DFT results

In₃GaSe₂S₂ in P3m1, No. 156, under biaxial strain of -3% in the (0001) plane by PBEsol+D3(BJ) -> hole eff. mass (directional harmonic avg.) 0.291 m_e